Simulation summary

Compound; Space group; Case; Method; Remark; Result
MoNbSe₄; -; two-dimensional structure, isotropic in-plane strain of +0.75%; GFN1-xTB (tight binding); -; "near-Fermi-level density of states (DOS, window half-width ≈ 0.2 eV) 0.739 states/eV per atom; strain energy Es 0.998 meV/atom; mean in-plane 2D stress (positive = tensile) 0.559 N/m"
AuNi4In3; P-6m2; -; r2SCAN; -; "near-Fermi-level density of states (DOS, window half-width ≈ 0.2 eV) 0.607 states/eV per atom; spin polarization near EF -36.04 %; max. atomic spin moment ms 0.871 μB"
AuO₂V; R-3m; -; r2SCAN; doubtful; "near-Fermi-level density of states (DOS, window half-width ≈ 0.2 eV) 0.771 states/eV per atom; Fermi velocity averaged over the Fermi surface 2.957 10⁵ m/s"
Cu₂H₂Pd; I4/mmm; -; WC; -; near-Fermi-level density of states (DOS, window half-width ≈ 0.2 eV) 0.232 states/eV per atom
SiWZr; Ima2; -; PBEsol; -; near-Fermi-level density of states (DOS, window half-width ≈ 0.2 eV) 0.542 states/eV per atom
AgAl; C2/m; -; PBE; -; "near-Fermi-level density of states (DOS, window half-width ≈ 0.2 eV) 0.368 states/eV per atom; Fermi velocity averaged over the Fermi surface 9.411 10⁵ m/s"
Ba2BiSbS6; C2/m; +3% uniaxial strain along [100]; PBE; doubtful; near-Fermi-level density of states (DOS, window half-width ≈ 0.2 eV) 0.157 states/eV per atom
N₄Ta₂VZr; Cmmm; under an applied pressure of 3 GPa; PW91; -; "near-Fermi-level density of states (DOS, window half-width ≈ 0.2 eV) 0.458 states/eV per atom; spin polarization near EF 16.70 %; max. atomic spin moment ms 1.325 μB"
B₃C₃Ca; R3m; -; PBE; -; near-Fermi-level density of states (DOS, window half-width ≈ 0.2 eV) 0.350 states/eV per atom
CNNbTa; P3m1; uniaxially strained by +1.5% along [0001], zero transverse strain; PBEsol; -; "near-Fermi-level density of states (DOS, window half-width ≈ 0.2 eV) 0.595 states/eV per atom; Fermi velocity averaged over the Fermi surface 3.728 10⁵ m/s; strain energy Es 3.797 meV/atom; axial stress under uniaxial loading (tensile positive) 6.379 GPa"
C₃Hf₃PbSn; P3m1; under an applied pressure of 6 GPa; PBE; -; near-Fermi-level density of states (DOS, window half-width ≈ 0.2 eV) 0.214 states/eV per atom
Nb₂SSe₂Te; P3m1; fixed Mo₂SSe₂Te cell; rev-vdW-DF2; -; near-Fermi-level density of states (DOS, window half-width ≈ 0.2 eV) 1.222 states/eV per atom
NbSe₂; -; two-dimensional structure, isotropic in-plane strain of +1.2%; PBEsol; -; "near-Fermi-level density of states (DOS, window half-width ≈ 0.2 eV) 0.884 states/eV per atom; strain energy Es 3.375 meV/atom; mean in-plane 2D stress (positive = tensile) 1.456 N/m"
Cu₅Pt; P-3m1; -; PBE; -; near-Fermi-level density of states (DOS, window half-width ≈ 0.2 eV) 0.330 states/eV per atom
Ge₂PbSi; R3m; uniaxial strain ε = -1% along [1-100]; PBEsol; -; "near-Fermi-level density of states (DOS, window half-width ≈ 0.2 eV) 0.148 states/eV per atom; strain energy Es 0.657 meV/atom; axial stress under uniaxial loading (tensile positive) -0.711 GPa"
WMoN2; P-3m1; +1.2% biaxial strain in the (0001) plane; r2SCAN; -; "near-Fermi-level density of states (DOS, window half-width ≈ 0.2 eV) 0.418 states/eV per atom; Fermi velocity averaged over the Fermi surface 7.582 10⁵ m/s"
Co₇Fe₂Ni; P3m1; (0001) biaxial strain, ε = +4.5%; PBE; -; "near-Fermi-level density of states (DOS, window half-width ≈ 0.2 eV) 1.217 states/eV per atom; spin polarization near EF -72.39 %; max. atomic spin moment ms 2.585 μB; strain energy Es 48.07 meV/atom; mean in-plane stress σ∥ (positive = tensile) 13.18 GPa"
tetragonal CrB; I41/amd; -0.5% uniaxial strain along [100]; PBEsol; -; "near-Fermi-level density of states (DOS, window half-width ≈ 0.2 eV) 0.516 states/eV per atom; strain energy Es 0.340 meV/atom"
HfN₃NbTi; I4mm; uniaxial strain ε = +1% along [110]; PBEsol; -; "near-Fermi-level density of states (DOS, window half-width ≈ 0.2 eV) 0.386 states/eV per atom; strain energy Es 1.752 meV/atom; axial stress under uniaxial loading (tensile positive) 5.901 GPa"
AgC₆; P6/mmm; -; PBEsol; -; near-Fermi-level density of states (DOS, window half-width ≈ 0.2 eV) 0.129 states/eV per atom
IrP₄; Immm; -; PBE+D3(BJ); -; near-Fermi-level density of states (DOS, window half-width ≈ 0.2 eV) 0.276 states/eV per atom
Gd₂GeSi; Amm2; (001) biaxial strain, ε = +1.6%; PBE; -; "near-Fermi-level density of states (DOS, window half-width ≈ 0.2 eV) 0.725 states/eV per atom; Fermi velocity averaged over the Fermi surface 3.147 10⁵ m/s; spin polarization near EF -26.68 %; max. atomic spin moment ms 7.046 μB"
IrO₄W; Cmmm; under an applied pressure of 5 GPa; optB86b-vdW+U; -; near-Fermi-level density of states (DOS, window half-width ≈ 0.2 eV) 0.258 states/eV per atom
LaSi₄Ti₃; Pm; -; revPBE; -; near-Fermi-level density of states (DOS, window half-width ≈ 0.2 eV) 0.572 states/eV per atom
TiMoSeTe3; -; sheet, on the lattice of WMoSeTe3; WC; -; near-Fermi-level density of states (DOS, window half-width ≈ 0.2 eV) 0.719 states/eV per atom
AlAsInSb; R3m; -; r2SCAN+rVV10; doubtful; near-Fermi-level density of states (DOS, window half-width ≈ 0.2 eV) 0.017 states/eV per atom
CoGe₂Ni₃Si₂; Pm; (001) biaxial strain, ε = +3%; PBEsol; -; "near-Fermi-level density of states (DOS, window half-width ≈ 0.2 eV) 0.314 states/eV per atom; strain energy Es 18.49 meV/atom; mean in-plane stress σ∥ (positive = tensile) 7.510 GPa"
MoS₆Sn₂; C2/m; (001) biaxial strain, ε = -1.2%; rev-vdW-DF2; -; "near-Fermi-level density of states (DOS, window half-width ≈ 0.2 eV) 0.432 states/eV per atom; spin polarization near EF 33.88 %; max. atomic spin moment ms 0.492 μB; strain energy Es 2.033 meV/atom; mean in-plane stress σ∥ (positive = tensile) -1.180 GPa"
BTa₂; P-3m1; -; PBEsol; -; "near-Fermi-level density of states (DOS, window half-width ≈ 0.2 eV) 0.706 states/eV per atom; Fermi velocity averaged over the Fermi surface 4.020 10⁵ m/s; single-crystal elastic constant C11 418.2 GPa; single-crystal elastic constant C12 124.6 GPa; single-crystal elastic constant C13 117.0 GPa; single-crystal elastic constant C33 417.8 GPa"
IrNiSi₂; Pmn2₁; (001) biaxial strain, ε = +1.5%; PBE; -; "near-Fermi-level density of states (DOS, window half-width ≈ 0.2 eV) 0.184 states/eV per atom; strain energy Es 5.944 meV/atom; mean in-plane stress σ∥ (positive = tensile) 4.687 GPa"
Tl; P6₃/mmc; -; LDA; -; "near-Fermi-level density of states (DOS, window half-width ≈ 0.2 eV) 0.393 states/eV per atom; direction-averaged Drude plasma frequency 8.046 eV; bare in-plane plasma frequency ωp,ab 7.527 eV; intraband plasma energy for polarisation parallel to the c axis 8.994 eV; mean ρ0 × λ over crystal directions 10.44 10⁻¹⁶ Ω m²; ρλ figure of merit for basal-plane transport 11.93 10⁻¹⁶ Ω m²"
hexagonal Co₂Ge; P6₃/mmc; under an applied pressure of 4 GPa; PBEsol; -; near-Fermi-level density of states (DOS, window half-width ≈ 0.2 eV) 1.083 states/eV per atom